Simulation summary

Within the study of adsorption in BEEF-vdW (on RPBE's structures), the (0001) Ni₆Ag₃Zn₂In₁₃ surface (space group P3m1, No. 156) (slab: large) is found to have a BEEF-vdW ensemble spread of the C* binding energy of 0.32 eV, a standard deviation σ_BEEF of the binding energy of adsorbed CH₃ of 0.15 eV and a σ_BEEF-vdW(ΔE_ads(C) − ΔE_ads(CH₃)) of 0.28 eV.